We ran TM on YNi3AlTl in Imma and found that its mean density of states in a window of roughly ±0.4 eV centred on EF is 0.820 states/eV per atom.
We ran HSE12s on SrZnIn2Sn(100) in I4mm (4.7 Å film) (remark: doubtful: it includes the strain energy of another functional's geometry) and found that its γ_surf is 0.57 J m-2.
We ran DFT-LDA on Cs2KMoBr4Cl2 in I4/mmm (remark: doubtful) and found that its orientationally averaged effective hole mass (harmonic average) is 2.696 mₑ.
We ran AM05 on Zr substituting for La (9-fold site) in La4NiGa3 in Pmm2 (1 in 16) and found that its mean density of states in a window of roughly ±0.4 eV centred on EF is 1.005 states/eV per atom.
When a neutral Vac_Ba center in Ba2IrO6 in Fm-3m (72-atom cell) is calculated with r²SCAN, the mean outward relaxation of the nearest neighbours around the defect is 0.057 Å and the largest host-atom relaxation distance is 0.070 Å.
When Ni2Cu13(010) in P-1 (10.7 Å film) is calculated with r²SCAN, the γ_surf is 1.94 J m-2.
When Zr2PdAl in P4/mmm is calculated with r²SCAN, the volume per atom is 18.6 Å3/atom.
When a neutral Ni vacancy (next to 8 Ni, 2 Ru and 2 Zn) in RuNi6Zn in P4/mmm (32-atom cell, from the pure elements) is calculated with GGA-PBEsol (remark: doubtful: the cells may be in different spin or electronic states, so their differences needn't come from the stated change), the formation energy E_f is 1.70 eV.
We ran SOGGA on a (110) film of AgZnTe2 (about 9 Å thick) and found that its mean density of states in a window of roughly ±0.2 eV centred on EF is 0.626 states/eV per atom.
When a Cu_Co center in C15 TiCo2 (1 in 16) is calculated with GGA-PBEsol, the mean density of states in a window of roughly ±0.4 eV centred on EF is 1.383 states/eV per atom.
We ran r²SCAN on YSc2O4 in Cmcm and found that its mean density of states in a window of roughly ±0.4 eV centred on EF is 0.222 states/eV per atom.
When calcite CaCO3 in R-3c is calculated with RS-DDH, the calculated largest gap near EF is 9.171 eV and the calculated gap between the highest occupied and lowest unoccupied levels is 9.171 eV.
We ran HSE on the (11-20) surface of CaAu3Zn3 in P63/m (8.3 Å film) (remark: doubtful: it includes the strain energy of another functional's geometry) and found that its γ_surf is 0.90 J m-2.
When the (11-20) surface of MgCdHg2Te4 in R3m (9.2 Å film) is calculated with HSE, the calculated smallest direct gap is 1.806 eV.
When a neutral Vac_Sb center (site 2 of 3) in ordered GaP0.5Sb0.5 in P1 (24-atom cell, from the pure elements) is calculated with GGA-PBEsol, the formation energy E_f is 2.24 eV.
We ran mBEEF on the (100) surface of Ta8W in I4/mmm (19.6 Å film) and found that its mean density of states in a window of roughly ±0.2 eV centred on EF is 0.997 states/eV per atom.
We ran mBEEF on a Ga_Pb center (site 4 of 4) in Pb4Sn2S3Se3 in P1 (1 in 8) (remark: doubtful: it includes the strain energy of another functional's geometry) and found that its energy of substitution is 1.04 eV.
We ran DFT-LDA on Mg3Ga(11-20) in P-6m2 (6.4 Å film) and found that its mean density of states in a window of roughly ±0.2 eV centred on EF is 0.416 states/eV per atom.
We ran GGA-PBEsol on AuSnBi(110) in F-43m (4.8 Å film) and found that its work function Φ is 4.22 eV.
We ran HISS on CoTeMoO6 in P2_12_12 (remark: not the ground state) and found that its magnetization M is 0.33 μB/atom.
When KPtO6I in P312 is calculated with MACE-MPA-0 (machine-learned potential), the C44 is 13.56 GPa, the VRH Poisson's ratio is 0.285, the longitudinal sound velocity vl (polycrystalline) is 3.900 km s⁻¹, the polycrystalline transverse sound velocity is 2.139 km s⁻¹ and the elastic-constant Debye temperature TD is 280.6 K.
We ran optPBE-vdW on a Mo_Zr center in Al4Zr2C5 in R-3m (1 in 6) (remark: doubtful: it includes the strain energy of another functional's geometry) and found that its energy of substitution is 2.23 eV.
When CaLaAuZn in F-43m is calculated with mBEEF, the mean density of states in a window of roughly ±0.4 eV centred on EF is 0.656 states/eV per atom.
When a neutral Vac_P center in a sheet of ZnPS3 (30-atom cell) is calculated with HSE (remark: doubtful), the E_vac − E_VBM is 5.79 eV.
We ran MS-B86bl on a neutral Vac_Pt center (site 1 of 3) in Ca2Pt4AuSn3 in P-4m2 (30-atom cell) and found that its mean density of states in a window of roughly ±0.4 eV centred on EF is 0.451 states/eV per atom.
We ran GGA-PBEsol on a neutral Ti_Zr center in a sheet of Zr2TiTe6 (27-atom cell) and found that its work function Φ is 4.91 eV.
When TaNb2WCo8 in P3m1 is calculated with r²SCAN+SOC, the mean density of states in a window of roughly ±0.4 eV centred on EF is 1.402 states/eV per atom.
We ran GGA-PBEsol on LiFeSn2O6(001) in C2/c (5.5 Å film) (remark: not the ground state) and found that its γ_surf is 1.03 J m-2.
When BaAl2Si2(101) in I4/mmm (4.0 Å film) is calculated with DFT-LDA, the mean density of states in a window of roughly ±0.2 eV centred on EF is 0.473 states/eV per atom.
We ran GGA-PBEsol on CaGa3Al(100) in I4mm (6.5 Å film) and found that its mean density of states in a window of roughly ±0.2 eV centred on EF is 0.517 states/eV per atom.
We ran r²SCAN+SOC on V4W(0001) in R-3m (13.0 Å film) and found that its work function Φ is 3.88 eV.
We ran AM05 on a neutral Hf_Sc center in Sc2HfZn6 in P6/mmm (27-atom cell, from the pure elements) (remark: doubtful: it includes the strain energy of another functional's geometry) and found that its formation energy E_f is 0.38 eV.